Calculated properties

We ran DFT (r2SCAN) on MnFe4Pt3Ni4 in Pmmm and found that its lattice parameter a is 3.641 Å, its b lattice parameter is 3.729 Å and its c-axis lattice parameter is 11.25 Å.